Simulation summary

Task: estimate the DFT-r2SCAN result for a neutral vacant In site (site 4 of 4) in In4N3P [P3m1, trigonal] (calculated in a cell of 32 atoms).
Answer: average outward displacement of the defect's nearest neighbors 0.263 angstrom and maximum host-atom displacement 0.621 angstrom

Q: What does DFT-HSE06 give for a neutral vacant Br site (15-fold site) in Sr7H12Br2 [P-6, hexagonal] (calculated in a cell of 63 atoms)?
A: The average outward displacement of the defect's nearest neighbors is -0.031 angstrom and the maximum host-atom displacement is 0.049 angstrom.

Q: What does DFT-r2SCAN give for a neutral Ta-on-Si antisite (next to 1 Nb, 5 Si, 1 Ta and 3 W) in TaNbWSi6 [Fmm2] (27-atom cell)?
A: The average outward displacement of the defect's nearest neighbors is 0.054 angstrom and the maximum host-atom displacement is 0.128 angstrom.

Q: What does DFT-r2SCAN give for neutral Ga on the Al site (site 5 of 5) in ordered Ga0.125Al0.875N [Amm2, orthorhombic] (calculated in a cell of 64 atoms)?
A: The average outward displacement of the defect's nearest neighbors is 0.044 angstrom and the maximum host-atom displacement is 0.057 angstrom.

Q: What does DFT-r2SCAN give for a neutral Zn-on-Pt antisite in SrMgPt2Zn [I-4m2] (25-atom cell)?
A: The average outward displacement of the defect's nearest neighbors is 0.018 angstrom and the maximum host-atom displacement is 0.057 angstrom.

Q: What does DFT-r2SCAN give for a neutral La vacancy (9-fold site) in La8Ge5Sb [I-4] (28-atom cell)?
A: The average outward displacement of the defect's nearest neighbors is -0.003 angstrom and the maximum host-atom displacement is 0.426 angstrom.

Task: estimate the DFT-r2SCAN result for a neutral Hf vacancy in Hf2TaGe6 [C222] (36-atom cell).
Answer: average outward displacement of the defect's nearest neighbors -0.053 angstrom and maximum host-atom displacement 0.155 angstrom

Q: What does DFT-r2SCAN give for a neutral vacant Zn site (4-fold site) in Sr2Pd2Zn3 [C2/m, monoclinic] (calculated in a cell of 28 atoms)?
A: The average outward displacement of the defect's nearest neighbors is 0.018 angstrom and the maximum host-atom displacement is 0.054 angstrom.

Q: What does DFT-r2SCAN give for neutral Pd on the Ge site (next to 4 Ni, 4 Pd and 1 Rh) in RhPdNi2Ge2 [P4mm, tetragonal] (calculated in a cell of 24 atoms)?
A: The average outward displacement of the defect's nearest neighbors is 0.083 angstrom and the maximum host-atom displacement is 0.282 angstrom.

Task: estimate the DFT-r2SCAN result for a neutral vacant Ni site in SrPtNiGa2 [P4/nmm, tetragonal] (calculated in a cell of 30 atoms).
Answer: average outward displacement of the defect's nearest neighbors -0.069 angstrom and maximum host-atom displacement 0.117 angstrom

Task: estimate the DFT-r2SCAN result for a neutral vacant La site (site 1 of 2) in La8Sn5Te [I-4, tetragonal] (calculated in a cell of 28 atoms).
Answer: average outward displacement of the defect's nearest neighbors -0.016 angstrom and maximum host-atom displacement 0.398 angstrom

Task: estimate the DFT-r2SCAN result for a neutral vacant Sb site (site 3 of 4) in La4Ni3Sb8 [P-4m2, tetragonal] (calculated in a cell of 30 atoms).
Answer: average outward displacement of the defect's nearest neighbors 0.189 angstrom and maximum host-atom displacement 0.269 angstrom

Task: estimate the DFT-r2SCAN result for neutral Cd on the Hg site in CdHgGeSe4 [I-4, tetragonal] (calculated in a cell of 35 atoms).
Answer: average outward displacement of the defect's nearest neighbors -0.018 angstrom and maximum host-atom displacement 0.019 angstrom

Task: estimate the DFT-r2SCAN result for a neutral Au vacancy in Heusler ZrAu2In [Fm-3m] (32-atom cell).
Answer: average outward displacement of the defect's nearest neighbors -0.034 angstrom and maximum host-atom displacement 0.118 angstrom

Task: estimate the DFT-r2SCAN result for a neutral vacant Si site (site 2 of 4) in Si2CGe [Pmc21, orthorhombic] (calculated in a cell of 32 atoms) (remark: doubtful: the result may have an error that comes from the set-up or the analysis).
Answer: average outward displacement of the defect's nearest neighbors 0.260 angstrom

Task: estimate the DFT-HSE06 result for a neutral vacant O site (site 4 of 8) in ordered Cd2Sn2.5Ge0.5O8 [P-1, triclinic] (calculated in a cell of 52 atoms).
Answer: average outward displacement of the defect's nearest neighbors 0.063 angstrom and maximum host-atom displacement 0.429 angstrom

Q: What does DFT-r2SCAN give for a neutral vacant O site in Ba2Mn2As2O [C2/m, monoclinic] (calculated in a cell of 28 atoms)?
A: The average outward displacement of the defect's nearest neighbors is -0.064 angstrom and the maximum host-atom displacement is 0.102 angstrom.

Task: estimate the DFT-r2SCAN result for neutral Ga on the Mn site in MnGaAlO4 [Cmcm, orthorhombic] (calculated in a cell of 28 atoms) (remark: not the ground state).
Answer: average outward displacement of the defect's nearest neighbors -0.073 angstrom and maximum host-atom displacement 0.081 angstrom

Q: What does DFT-r2SCAN give for neutral P on the In site in RaIn2P2 [P63/mmc, hexagonal] (calculated in a cell of 30 atoms)?
A: The average outward displacement of the defect's nearest neighbors is -0.096 angstrom and the maximum host-atom displacement is 0.181 angstrom.

Task: estimate the DFT-r2SCAN result for neutral P on the Al site (site 1 of 3) in In3Al3P2Sb4 [P1, triclinic] (calculated in a cell of 24 atoms).
Answer: average outward displacement of the defect's nearest neighbors 0.026 angstrom and maximum host-atom displacement 0.243 angstrom

Q: What does DFT-r2SCAN give for neutral Ge on the Rh site in CaRhGe2 [C2/m, monoclinic] (calculated in a cell of 32 atoms)?
A: The average outward displacement of the defect's nearest neighbors is 0.159 angstrom and the maximum host-atom displacement is 0.289 angstrom.

Q: What does DFT-r2SCAN give for neutral Cr on the Pt site in CrPt2Al [P4/mmm, tetragonal] (calculated in a cell of 32 atoms)?
A: The average outward displacement of the defect's nearest neighbors is 0.002 angstrom and the maximum host-atom displacement is 0.065 angstrom.

Task: estimate the DFT-r2SCAN result for a neutral vacant Sn site (site 1 of 5) in Au6AgSn5 [Pm, monoclinic] (calculated in a cell of 24 atoms).
Answer: average outward displacement of the defect's nearest neighbors 0.009 angstrom and maximum host-atom displacement 0.205 angstrom

Task: estimate the DFT-PBEsol result for a neutral vacant Ba site (next to 2 Ag and 10 Zn) in Ba2AgZn3 [Fmmm, orthorhombic] (calculated in a cell of 24 atoms).
Answer: average outward displacement of the defect's nearest neighbors -0.100 angstrom and maximum host-atom displacement 0.745 angstrom

Q: What does DFT-r2SCAN give for a neutral Ge vacancy (site 2 of 3) in La2NiAu3Ge4 [P-4m2] (30-atom cell)?
A: The average outward displacement of the defect's nearest neighbors is -0.017 angstrom and the maximum host-atom displacement is 0.102 angstrom.

Q: What does r²SCAN+rVV10 give for a neutral Cl-on-Li antisite in LiOsCl6 [C2/m] (32-atom cell)?
A: The average outward displacement of the defect's nearest neighbors is 0.184 angstrom and the maximum host-atom displacement is 0.588 angstrom.

Q: What does DFT-r2SCAN give for neutral Ni on the P site in SrNi6P2 [P4/mmm, tetragonal] (calculated in a cell of 36 atoms)?
A: The average outward displacement of the defect's nearest neighbors is -0.133 angstrom and the maximum host-atom displacement is 0.406 angstrom.

Q: What does DFT-r2SCAN give for a neutral vacant Ir site in Y2IrNi [Fm-3m, cubic] (calculated in a cell of 32 atoms)?
A: The average outward displacement of the defect's nearest neighbors is -0.005 angstrom and the maximum host-atom displacement is 0.029 angstrom.

Task: estimate the DFT-r2SCAN result for neutral Si on the Mg site in Mg2Pt4AlSi3 [P-4m2, tetragonal] (calculated in a cell of 40 atoms).
Answer: average outward displacement of the defect's nearest neighbors -0.005 angstrom and maximum host-atom displacement 0.133 angstrom

Task: estimate the DFT-r2SCAN result for a neutral vacant S site (site 2 of 4) in ordered Cd0.875Hg0.125S0.5Se0.5 [P1, triclinic] (calculated in a cell of 32 atoms).
Answer: average outward displacement of the defect's nearest neighbors -0.133 angstrom and maximum host-atom displacement 1.387 angstrom

Task: estimate the DFT-r2SCAN result for a neutral vacant La site (site 1 of 3) in La3InO3 [C2/m, monoclinic] (calculated in a cell of 28 atoms).
Answer: average outward displacement of the defect's nearest neighbors 0.535 angstrom and maximum host-atom displacement 0.916 angstrom

Q: What does DFT-HSE06 give for a neutral vacant F site (next to 1 Al and 1 Mg) in Na2MgAlF7 weberite (calculated in a cell of 44 atoms)?
A: The average outward displacement of the defect's nearest neighbors is -0.060 angstrom and the maximum host-atom displacement is 0.174 angstrom.